| Formula | System | Method | Remark | Result |
|---|---|---|---|---|
| amorphous SiO2 surface with an OH density of 4.1 nm⁻² | reaction O-H* + Ru(EtCp)2 → O-Ru(EtCp)* + EtCpH (Ru(EtCp)2 = bis(ethylcyclopentadienyl)ruthenium) at a full inhibitor layer of acetic acid (bound by AcOH + OH* → C2H3O2* + H2O; 3.4 per nm²), less one molecule per cell,, 1.45 nm² supercell, gas pressure 10 Pa | transition-state theory on HSE06-D3(BJ)//r2SCAN+rVV10 | not checked against measurements; one patch of a glass that a learned potential made; the slab has a lower form; with estimated vibrations | log10(k_des/s⁻¹) of the gaseous product at 250 °C 10.6 |
| bare TiN(100) surface | reaction C2H5S2* → C2H4S + S* + H* at a full inhibitor layer of 1,2-ethanedithiol (bound by ethanedithiol → C2H5S2* + ½ H2; 3.4 per nm²), 1.78 nm² of surface per supercell | r2SCAN+rVV10 | this method missed its lab check on layers' densities and losses | activation barrier 2.34 eV; reaction energy with products adsorbed 1.61 eV; reaction energy ΔE, products fully separated 2.65 eV; E_des of the gaseous product 1.04 eV |
| amorphous HfO2 at an OH density of 6.7 per nm² with adsorbed Ru(chd)(CO)2*, formed by loss of CO from Ru(chd)(CO)3 | H2 adsorbed, 1.19 nm² of surface per supercell | ωB97M-V//r2SCAN+rVV10 | not checked against measurements; one patch of a glass that a learned potential made | adsorption energy for molecular (undissociated) adsorption, negative if favourable -0.11 eV |
| bare (0001) face of ruthenium | reaction Ru(tmm)(CO)3 → C7H5O3Ru* + H* (by C-H scission; Ru(tmm)(CO)3 = tricarbonyl(trimethylenemethane)ruthenium) at a full inhibitor layer of 1-octanethiol (bound by OctSH → C8H17S* + ½ H2; 5.7 per nm²), less one molecule per cell,, 1.57 nm² of surface per supercell | optB88-vdW//r2SCAN+rVV10 | not checked against measurements; a higher saddle may lie on the way; the inhibitors move aside, over an unknown barrier; the reference layer relaxed to a lower form; the top may be a constrained point on the way into the layer | apparent activation energy relative to the separated reactants 0.93 eV; change in transition-state energy due to the inhibitor (inhibited − uninhibited, most favorable site on each) 3.65 eV |
| amorphous TiO2 surface with an OH density of 4.1 nm⁻² | reaction Mo(C6H6)2 → Mo(C6H6)* + C6H6, 1.46 nm² supercell, gas pressure 10 Pa | transition-state theory on r2SCAN+rVV10 | this method missed its lab check on sticking probabilities; a lower path may exist; a spin crossing wasn't calculated; one patch of a glass that a learned potential made; the saddle covers only part of the step; the saddle may be that of another motion | lg(k_rev/s⁻¹), T = 250 °C 9.6 |
| amorphous MoO3 with 4.1 OH per nm² (a model of molybdenum's native oxide), carrying the product of Ru(chd)(CO)3 → Ru(chd)(CO)2* + CO | reaction Ru(chd)(CO)2* + H2 → RuH(CO)2(chd·H)*, 1.46 nm² cell, gas at 10 Pa | transition-state theory on r2SCAN+rVV10 | not checked against measurements; its electronic state is in doubt; one patch of a glass that a learned potential made; the precursor's own reaction is doubtful; with estimated vibrations | log10 of the prefactor of the reaction from the adsorbed state in s⁻¹ at 250 °C 11.3; log10 k_fwd (k_fwd in s⁻¹, adsorbed reactant) at 250 °C 6.7 |
| bare (111) face of copper | Si2Cl6 adsorbed on a full inhibitor layer of aniline (bound by aniline → C6H6N* + ½ H2; 5.4 per nm²), 1.48 nm² supercell, gas pressure 10 Pa | transition-state theory on rev-vdW-DF2//r2SCAN+rVV10 | not checked against measurements; with estimated vibrations | log10 of the equilibrium fractional coverage by the intact molecule at 400 °C, ignoring reactions -11.4 |
| bare NiAl(110) | reaction [C4H9S]* + HfCl4 → Cl* + [C4H9S]HfCl3 at a full inhibitor layer of butanethiol (bound by BuSH → C4H9S* + ½ H2; 6.5 per nm²), 0.92 nm² cell, gas at 10 Pa | transition-state theory on optB88-vdW//r2SCAN+rVV10 | not checked against measurements; a higher saddle may lie on the way; an inhibitor lifts off the surface, over an unknown barrier; an unconfirmed saddle; the separated products may be too high; with estimated vibrations | log10(net TOF / s⁻¹) at 150 °C, without competing reactions -10.9; log10(net TOF / s⁻¹) at 250 °C, without competing reactions -8.9; log10(net TOF / s⁻¹) at 350 °C, without competing reactions -7.4 |
| bare (110) face of tungsten | reaction [C6H5N]H* + Mo(NMe2)4 → [C6H5N]Mo(NMe2)3* + HNMe2 (Mo(NMe2)4 = tetrakis(dimethylamido)molybdenum) at a full inhibitor layer of aniline (bound by aniline → C6H6N* + ½ H2; 2.7 per nm²), less one molecule per cell,, 1.48 nm² of surface per supercell | r2SCAN+rVV10 | - | Bader charge on the reacting H atom in the transition state 0.47 e; Bader charge on the reacting Mo atom in the transition state 1.97 e |
| amorphous InGaZnO4 surface with an OH density of 6.9 nm⁻² | (1-ethyl-1,4-cyclohexadiene)(ethylbenzene)ruthenium adsorbed, 1.16 nm² of surface per supercell | r2SCAN+rVV10 | not checked against measurements; crowded by its periodic images; one patch of a glass that a learned potential made; the slab has a lower form | adsorption energy for molecular (undissociated) adsorption, negative if favourable -1.26 eV |
| amorphous Si3N4 with 4.3 NH2 and 4.3 NH per nm² | reaction N-H* + MoCp2H2 → N-MoH(C5H5)2* + H2 (MoCp2H2 = bis(cyclopentadienyl)dihydridomolybdenum) at a full inhibitor layer of acetic acid (bound by AcOH + NH2* → C2H3O2* + NH3; 4.3 per nm²), 1.16 nm² cell, gas at 10 Pa | transition-state theory on optB88-vdW//r2SCAN+rVV10 | not checked against measurements; a spectator ligand has slipped on or left its metal; an unconfirmed saddle; its edge-sharing tetrahedra may be unusually reactive; one patch of a glass that a learned potential made; the separated products may be too high; the slab has a lower form; with estimated vibrations | log10(net TOF / s⁻¹) at 150 °C, without competing reactions -26.2; log10(net TOF / s⁻¹) at 250 °C, without competing reactions -21.5; log10(net TOF / s⁻¹) at 350 °C, without competing reactions -18.3 |
| clean Cu(111) vs. SiOCH modelled as methylated a-SiO2 with 2.8 Si-CH3/nm² and 1.4 OH/nm² | initial uptake of Co(CO)3(NO) with no inhibitor, p_precursor = 10 Pa | transition-state theory on optB88-vdW//r2SCAN+rVV10 (no better than guessing on published processes) | r2SCAN+rVV10 missed its lab check on sticking probabilities; first steps on ideal surfaces, not a film's selectivity; one patch of a glass that a learned potential made; the limits are for a further step that takes 1 s or no time; the slab may have a lower form; this approach missed its lab check on selectivity | lower estimate of log10 of the relative uptake rate, Cu(111) vs. SiOCH, at T = 350 °C 2.7 |
| Si(100)-(2×1), with one H on each dimer atom, carrying the product of Si-H* + Ru(tmm)(CO)3 → Si-Ru(CO)3(tmm·H)* | reaction Ru(CO)3(tmm·H)* + H2 → Ru(CO)2(tmm·H)(H2)* + CO, 1.18 nm² supercell, gas pressure 10 Pa | transition-state theory on HSE06-D3(BJ)//r2SCAN+rVV10 | not checked against measurements; from a constrained structure, not a true saddle; the precursor's own reaction is doubtful; with estimated vibrations | log10(net TOF / s⁻¹) at 150 °C, without competing reactions -12.8; log10(net TOF / s⁻¹) at 250 °C, without competing reactions -9.7; log10(net TOF / s⁻¹) at 350 °C, without competing reactions -7.6; log10(net TOF / s⁻¹) at 450 °C, without competing reactions -6.1 |
| (0001)-oriented hexagonal La2O3 with a hydroxyl-terminated surface carrying 10.0 OH sites per nm² | reaction [C6H6N]* + Ru(EtCp)2 → EtCp* + [C6H6N]Ru(EtCp) (Ru(EtCp)2 = bis(ethylcyclopentadienyl)ruthenium) at a full inhibitor layer of aniline (bound by aniline + OH* → C6H6N* + H2O; 3.3 per nm²), 1.20 nm² supercell, gas pressure 10 Pa | transition-state theory on ωB97M-V//r2SCAN+rVV10 | not checked against measurements; from a constrained structure, not a true saddle; the slab has a lower form; the surface has many forms, and lower ones may exist; with estimated vibrations | Arrhenius activation energy for reaction from the adsorbed state (250 °C) 5.77 eV; log10 k_fwd (k_fwd in s⁻¹, adsorbed reactant) at 250 °C -42.7; lg of the reactive collision probability at the surface at 250 °C -53.3 |